compound & symmetry & method & result \\
\hline
Co2SbBr8 & C2/m & r²SCAN+U+rVV10 shifted to the HSE06 gap & long-wavelength index of refraction 2.92; high-frequency dielectric constant ε$_∞$ 8.52; real part of the complex refractive index at 589 nm 2.00; long-wavelength Δn 0.949; birefringence Δn at 589 nm 0.648; E$_{onset}$ (direct absorption, α = 1/μm) 0.64 eV \\
Nb$_6$RuZn & I4/mmm, No. 139 & r2SCAN & bare conduction-electron plasma energy E$_p$ 4.38 eV; smallest principal Drude plasma energy ħω_p 3.07 eV; energy of the lowest plasmon mode 11.65 eV; plasmonic figure of merit −ε′/ε″ at 633 nm 0.19; fraction of incident sunlight absorbed by an opaque specimen 34 %; daylight transmission at 10 nm thickness 13 % \\
Ga$_2$Na$_4$S$_5$ & P2$_1$/c, No. 14 & r2SCAN & Pugh's ratio B/G 1.72; speed of sound (longitudinal) 4.56 km s⁻¹; S-wave velocity V$_S$ 2.61 km s⁻¹; average elastic wave velocity v$_m$ 2.90 km s⁻¹; Debye temperature (Θ$_D$) 309 K; theoretical minimum κ$_L$ 0.69 W/m-K \\
InRh$_2$Te$_3$ & P$\bar{3}$m1, No. 164 & r2SCAN & volume-specific absorption cross-section σ$_{abs}$/V of a small sphere in H₂O (400–700 nm) 16 μm²/μm³; volume-specific absorption cross-section σ$_{abs}$/V of a small sphere in H₂O (700–1350 nm) 6.2 μm²/μm³ \\
HfNb$_2$Zn & P4/mmm, No. 123 & r2SCAN & E$_f$ -0.04 eV atom⁻¹ \\
Bi$_2$Cs$_2$NaTl & Ibam, No. 72 & r²SCAN+rVV10 & minimum thallium–bismuth bond distance d$_{min}$ 3.07 Å; minimum sodium–bismuth bond distance d$_{min}$ 3.27 Å; minimum cesium–bismuth bond distance d$_{min}$ 3.85 Å \\
CsF$_{12}$In$_3$K$_2$ & R$\bar{3}$m, No. 166 & r²SCAN shifted to the HSE06 gap & ordinary refractive index at 589 nm 1.41; c-axis refractive index at 589 nm 1.43 \\
La3Mn2N6 & I4/mmm & r²SCAN + SOC & magnetic anisotropy constant K 0.48 MJ/m³; magnetocrystalline anisotropy energy 0.22 meV per magnetic atom \\